DFT results

Compound	Space group	Case	Theory	Calculated widest gap near the Fermi level [eV]	Calculated gap between filled and empty levels [eV]	experimental value
triclinic ordered Cd0.75Hg0.25Se0.25Te0.75	P1	Ag_Cd center (site 3 of 3), substituted fraction x = 1/12	HSE06	0.667	0.000	-
Ga3Al3AsSb5	Pm	Zn substituting for Ga (site 1 of 3), 1 in 6	HSE06	0.758	0.000	-
orthorhombic ordered HfSn0.5Ge0.5O4	Cmm2	neutral Sn_Ge center, supercell of 48 atoms	HSE06	4.518	4.518	-
tetragonal ordered ZnS0.2Se0.4Te0.4	I-4m2	Au_Zn center (next to 4 Te), substituted fraction x = 1/15	HSE06	1.434	0.000	-
Ag2ZnSiO4	Pc	As substituting for Zn, 1 in 4	HSE06	2.038	0.000	-
triclinic Zn4Cd3Te7	P1	In_Cd center (site 2 of 3), substituted fraction x = 1/6	r²SCAN	1.087	0.000	-
orthorhombic KAgCO3 (silver potassium carbonate)	Pcca	Ge_C center, x_Ge = 12.5%	r²SCAN-L	2.291	2.291	-
orthorhombic CdTe (cadmium(II) telluride)	Pmmn	Mg_Cd center (site 2 of 2), substituted fraction x = 1/12	HSE06	1.638	1.638	undoped CdTe (F-43m): band gap 1.44 eV (298 K)